DFT results

rhombohedral Sc₆UO₁₂ [R3̄, rhombohedral]
functional: PBEsol+U
polycrystalline shear modulus in the Voigt-Reuss-Hill approximation: 67.99 GPa
Hill Young's modulus EH: 179.6 GPa
second-order elastic constant C11: 254.2 GPa
second-order elastic constant C12: 138.2 GPa
second-order elastic constant C13: 107.9 GPa

orthorhombic Ti₂Pd₃NiGe₃ [Amm2, orthorhombic], +3% biaxial strain in the (001) plane
functional: GGA-PBEsol
atomic volume: 15 Å3/atom

tetragonal Sb₄GaN₄As [I4̄m2, tetragonal]
functional: vdW-DF-cx
remark: doubtful
mean density of states in a window of roughly ±0.2 eV centred on EF: 0.357 states/eV per atom

cubic hafnium(IV) nitride, +3% biaxial strain in the (110) plane
functional: GGA-PBEsol
E_strain: 25.01 meV per atom
average in-plane stress (σxx + σyy)/2 (tensile > 0): 11.39 GPa

rhombohedral Ca₃Nb₂O₈ [R3̄m, rhombohedral]
functional: MACE-MPA-0 (machine-learned potential)
second-order elastic constant C11: 114.5 GPa
second-order elastic constant C12: 65.59 GPa
second-order elastic constant C13: 70.42 GPa
second-order elastic constant C33: 228.9 GPa
second-order elastic constant C44: -90.08 GPa

orthorhombic Sc₄CSeS₂ [Cccm, orthorhombic]
functional: r2SCAN meta-GGA
formation energy from the elements: -1.7 eV/atom

tetragonal Mn₂IrRh₂PtAl₂ [P4̄m2, tetragonal], P-4m2 order with 33% unlike pairs
functional: HSE06 hybrid DFT
remark: doubtful: it includes the strain energy of another functional's geometry
ΔE relative to the P4̄m2 ordered structure (100% unlike pairs): 15.33 meV per atom

cubic cesium lead bromide
functional: DFT-LDA
electron band mass: 0.18 m₀